Calculated properties

- bare Cu(111), reaction Ru(tmm)(CO)3 → Ru(CO)3* + tmm* (Ru(tmm)(CO)3 = tricarbonyl(trimethylenemethane)ruthenium) at a full inhibitor layer of butanoic acid (bound by nPrCOOH → C4H7O2* + ½ H2; 6.1 per nm²), less one molecule per cell,, 1.48 nm² cell, gas at 10 Pa: transition-state theory on optB88-vdW//r²SCAN+rVV10 (remark: not checked against measurements; an unconfirmed saddle; the inhibitors move aside, over an unknown barrier; the product can fall back, so it assumes a further step that takes 1 s; with estimated vibrations) base-10 logarithm of the per-site net rate in s⁻¹ at 150 °C, assuming no competing reactions -27.1, base-10 logarithm of the per-site net rate in s⁻¹ at 250 °C, assuming no competing reactions -24.5, base-10 logarithm of the per-site net rate in s⁻¹ at 350 °C, assuming no competing reactions -22.6
- OH-terminated amorphous HfO2 (6.7 OH nm⁻²), reaction O-H* + Hf(NMe2)4 → O-Hf(NMe2)3* + HNMe2 (Hf(NMe2)4 = tetrakis(dimethylamido)hafnium) at a full inhibitor layer of benzotriazole (bound by benzotriazole + OH* → C6H4N3* + H2O; 4.2 per nm²), in-plane cell area 1.19 nm², pressure of the gas 10 Pa: transition-state theory on HSE06-D3(BJ)//r²SCAN+rVV10 (remark: not checked against measurements; a higher saddle may lie on the way; a surface atom is drawn up, over an unknown barrier; an unconfirmed saddle; one patch of a glass that a learned potential made; with estimated vibrations) base-10 logarithm of the per-site net rate in s⁻¹ at 150 °C, assuming no competing reactions -38.1, base-10 logarithm of the per-site net rate in s⁻¹ at 250 °C, assuming no competing reactions -31.8, base-10 logarithm of the per-site net rate in s⁻¹ at 350 °C, assuming no competing reactions -27.6
- clean (110) facet of W, reaction SiH3(NSi2H6) → SiH2(NSi2H6)* + H* at a full inhibitor layer of aniline (bound by aniline → C6H6N* + ½ H2; 2.7 per nm²), in-plane cell area 1.48 nm², pressure of the gas 10 Pa: transition-state theory on optB88-vdW//r²SCAN+rVV10 (remark: not checked against measurements; from a constrained structure, not a true saddle; the inhibitors move aside, over an unknown barrier; the rate leaves out the wait in a deeper state, so may be far too fast; the top may be a constrained point on the way into the layer; with estimated vibrations) base-10 logarithm of the per-site net rate in s⁻¹ at 150 °C, assuming no competing reactions 3.9, base-10 logarithm of the per-site net rate in s⁻¹ at 250 °C, assuming no competing reactions 3.3, base-10 logarithm of the per-site net rate in s⁻¹ at 350 °C, assuming no competing reactions 2.8
- amorphous WO3 with 4.1 OH per nm² (a model of tungsten's native oxide), carrying the product of O-H* + Mo(cht)(CO)3 → O-Mo(CO)3(cht·H)*, reaction Mo(CO)3(cht·H)* + H2 → MoH(CO)3(cht·H)* + H* (with that H on an atom that held the fragment), 1.46 nm² cell, gas at 10 Pa: transition-state theory on r²SCAN+rVV10 (remark: not checked against measurements; a by-product's leaving isn't counted; a lower path may exist; a product has no bond to the surface, and might desorb; an unconfirmed saddle; one patch of a glass that a learned potential made; other bonds change too; the precursor's own reaction is doubtful; the product can fall back, so it assumes a further step that takes 1 s; with estimated vibrations) base-10 logarithm of the per-site net rate in s⁻¹ at 150 °C, assuming no competing reactions -13.4, base-10 logarithm of the per-site net rate in s⁻¹ at 250 °C, assuming no competing reactions -13.1, base-10 logarithm of the per-site net rate in s⁻¹ at 350 °C, assuming no competing reactions -12.9, base-10 logarithm of the per-site net rate in s⁻¹ at 450 °C, assuming no competing reactions -12.7
- bare Mo(110), reaction Hf(MeCp)2Me2 → Hf(MeCp)Me2* + MeCp* (Hf(MeCp)2Me2 = dimethylbis(methylcyclopentadienyl)hafnium), 1.12 nm² cell, gas at 10 Pa: transition-state theory on r²SCAN+rVV10 (remark: this method missed its lab check on sticking probabilities; a higher saddle may lie on the way; crowded by its periodic images; the adsorbed molecule has a nearly broken bond; the saddle covers only part of the step; the saddle may be that of another motion; with estimated vibrations) base-10 logarithm of the per-site net rate in s⁻¹ at 150 °C, assuming no competing reactions 4.1, base-10 logarithm of the per-site net rate in s⁻¹ at 250 °C, assuming no competing reactions 4.1, base-10 logarithm of the per-site net rate in s⁻¹ at 350 °C, assuming no competing reactions 4.0, base-10 logarithm of the per-site net rate in s⁻¹ at 450 °C, assuming no competing reactions 4.0
- clean (0001) facet of Ru, reaction NiCp2 → C10H9Ni* + H* (by C-H scission; NiCp2 = bis(cyclopentadienyl)nickel) at a full inhibitor layer of (dimethylamino)trimethylsilane (bound by SiMe3(NMe2) → SiC5H14N* + ½ H2; 1.9 per nm²), in-plane cell area 1.57 nm², pressure of the gas 10 Pa: transition-state theory on rev-vdW-DF2//r²SCAN+rVV10 (remark: not checked against measurements; assumes that the H is carried off; from a constrained structure, not a true saddle; the inhibitors move aside, over an unknown barrier; the top may be a constrained point on the way into the layer; with estimated vibrations) base-10 logarithm of the per-site net rate in s⁻¹ at 150 °C, assuming no competing reactions -5.8, base-10 logarithm of the per-site net rate in s⁻¹ at 250 °C, assuming no competing reactions -4.9, base-10 logarithm of the per-site net rate in s⁻¹ at 350 °C, assuming no competing reactions -4.2
- OH-terminated amorphous SiO2 (4.1 OH nm⁻²), reaction O-H* + Al(iBu)3 → O-Al(iBu)2* + isobutane (Al(iBu)3 = triisobutylaluminium) at a full inhibitor layer of (dimethylamino)trimethylsilane (bound by SiMe3(NMe2) + H* → SiC3H9* + C2H7N; 2.8 per nm²), less one molecule per cell,, in-plane cell area 1.45 nm², pressure of the gas 10 Pa: transition-state theory on HSE06-D3(BJ)//r²SCAN+rVV10 (remark: not checked against measurements; one patch of a glass that a learned potential made; the slab has a lower form; with estimated vibrations) base-10 logarithm of the per-site net rate in s⁻¹ at 150 °C, assuming no competing reactions 0.7, base-10 logarithm of the per-site net rate in s⁻¹ at 250 °C, assuming no competing reactions -0.2, base-10 logarithm of the per-site net rate in s⁻¹ at 350 °C, assuming no competing reactions -0.8
- pristine (100) surface of TiN, reaction [C2H6N]* + RuCpEt(CO)2 → [C2H6N]Ru(C5H5)Et(CO)* + CO (RuCpEt(CO)2 = dicarbonyl(cyclopentadienyl)(ethyl)ruthenium) at a full inhibitor layer of bis(dimethylamino)dimethylsilane (bound by SiMe2(NMe2)2 → SiC4H12N* + C2H6N*; 1.1 per nm²), less one molecule per cell,, in-plane cell area 1.78 nm², pressure of the gas 10 Pa: transition-state theory on r²SCAN+rVV10 (remark: not checked against measurements; an unconfirmed saddle; with estimated vibrations) base-10 logarithm of the per-site net rate in s⁻¹ at 150 °C, assuming no competing reactions -17.8, base-10 logarithm of the per-site net rate in s⁻¹ at 250 °C, assuming no competing reactions -14.8, base-10 logarithm of the per-site net rate in s⁻¹ at 350 °C, assuming no competing reactions -12.7
- OH-terminated amorphous Al2O3 (7.2 OH nm⁻²), reaction O-[C4H11Si]* + MoO2Cl2 → O-MoOCl2(O[C4H11Si])* at a full inhibitor layer of butylsilane (bound by SiH3(nBu) + H* → SiC4H11* + H2; 2.7 per nm²), in-plane cell area 1.11 nm², pressure of the gas 10 Pa: transition-state theory on r²SCAN+rVV10 (remark: not checked against measurements; from a constrained structure, not a true saddle; one patch of a glass that a learned potential made; the product can fall back, so it assumes a further step that takes 1 s; the slab has a lower form; with estimated vibrations) base-10 logarithm of the per-site net rate in s⁻¹ at 250 °C, assuming no competing reactions -3.9, base-10 logarithm of the per-site net rate in s⁻¹ at 400 °C, assuming no competing reactions -6.2, base-10 logarithm of the per-site net rate in s⁻¹ at 550 °C, assuming no competing reactions -7.7
- bare TaN(100), cubic phase, distorted, reaction [C6H5N]H* + Hf(NMe2)4 → [C6H5N]Hf(NMe2)3* + HNMe2 (Hf(NMe2)4 = tetrakis(dimethylamido)hafnium) at a full inhibitor layer of aniline (bound by aniline → C6H6N* + ½ H2; 3.9 per nm²), in-plane cell area 1.54 nm², pressure of the gas 10 Pa: transition-state theory on rev-vdW-DF2//r²SCAN+rVV10 (remark: not checked against measurements; from a constrained structure, not a true saddle; its electronic state is in doubt; the final products' energy is unknown; the ideal slab's distortion is peculiar to this cell; with estimated vibrations) base-10 logarithm of the per-site net rate in s⁻¹ at 150 °C, assuming no competing reactions -55.6, base-10 logarithm of the per-site net rate in s⁻¹ at 250 °C, assuming no competing reactions -46.7, base-10 logarithm of the per-site net rate in s⁻¹ at 350 °C, assuming no competing reactions -40.5
- amorphous Si2N2O with 1.7 NH2, 3.4 OH and 3.4 NH per nm², reaction Ru(PhEt)(Et-chd) → Ru(PhEt)* + Et-chd (Ru(PhEt)(Et-chd) = (1-ethyl-1,4-cyclohexadiene)(ethylbenzene)ruthenium), 1.18 nm² cell, gas at 10 Pa: transition-state theory on optB88-vdW//r²SCAN+rVV10 (remark: r2SCAN+rVV10 missed its lab check on sticking probabilities; a lower path may exist; an upper limit; from a constrained structure, not a true saddle; its edge-sharing tetrahedra may be unusually reactive; one patch of a glass that a learned potential made; the slab has a lower form; with estimated vibrations) base-10 logarithm of the per-site net rate in s⁻¹ at 150 °C, assuming no competing reactions -18.9, base-10 logarithm of the per-site net rate in s⁻¹ at 250 °C, assuming no competing reactions -15.7, base-10 logarithm of the per-site net rate in s⁻¹ at 350 °C, assuming no competing reactions -13.5, base-10 logarithm of the per-site net rate in s⁻¹ at 450 °C, assuming no competing reactions -11.9